First-principles data

crystal  case  method  remark  result
additional S atom in a-TiN  one cell, lowest-energy site, Ti neighbor distances 2.43, 2.46, 2.47, 2.48, 2.52, 2.59 Å  r2SCAN  a most stable site has a host atom moved to another place, and a lower one may have been missed; a learned potential made the glass  lowest of the three normal-mode frequencies of sulfur in a rigid host 258 cm⁻¹; frequency of the second-lowest of the three sulfur vibrational modes with the host held fixed 325 cm⁻¹; frequency of the highest of three localized S vibrations with the host held fixed 373 cm⁻¹
saddle-point configuration for an inward S hop at the Pd(111) surface  S areal density 1.7 nm⁻², path endpoints: lowest-energy subsurface sites ≤ 2.15 Å and 2.15–4.3 Å deep  rev-vdW-DF2  the saddle leads to a state with a displaced host atom  vibrational wavenumber of S in the frozen host (lower of two modes normal to the path) 299 cm⁻¹; higher frequency of the two S modes orthogonal to the reaction coordinate in a rigid host 366 cm⁻¹
atomic S on the Ru(10-11) surface  1.5 S atoms/nm², most stable site  rev-vdW-DF2  -  lowest of the three S normal-mode frequencies in a rigid host 212 cm⁻¹; vibrational wavenumber of S in the frozen host (intermediate mode of three) 226 cm⁻¹; frequency ν of the stiffest of the three localized S modes with the host held fixed 287 cm⁻¹
an extra S atom in amorphous TaN  in one cell, at the highest saddle of the easiest endless path, with nearby atoms N 1.65, Ta 2.42, Ta 2.59, Ta 2.60, Ta 2.67, Ta 2.86, Ta 3.05, Ta 3.07 Å away  r2SCAN  a learned potential made the glass; no mode is imaginary here, as the unstable one also moves the host  lowest of the three normal-mode frequencies of sulfur in a rigid host 174 cm⁻¹; frequency of the second-lowest of the three sulfur vibrational modes with the host held fixed 345 cm⁻¹; frequency of the highest of three localized S vibrations with the host held fixed 483 cm⁻¹